Formula  Symmetry  Functional  Result
PtSnSb2  Immm  PBE  magnetic moment 0.00 μ_B/atom
rhombohedral MoSc₅S₉  R3  r2SCAN  mean atomic volume 20.6 Å3/atom
Ni3Mn4F14  C2/m  r2SCAN+U  density 4.37 g/cm³
hexagonal FeCl₃ (ferric chloride)  P6₃/mcm  r2SCAN+rVV10  theoretical direct band gap 1.32 eV
Cs2Zn3N2S  Pc  r2SCAN  mean atomic volume 25.2 Å3/atom
monoclinic La(OH)₃·H₂O  Pm  r2SCAN+D4  magnetic moment 0.00 μ_B/atom
trigonal Bi₂Mg₂Sr  P-3m1  mBJ  theoretical difference between the lowest direct gap and the fundamental band gap in mBJ 0.00 eV
monoclinic Hg₄OF₂  Cc  HSE06  theoretical direct band gap 2.36 eV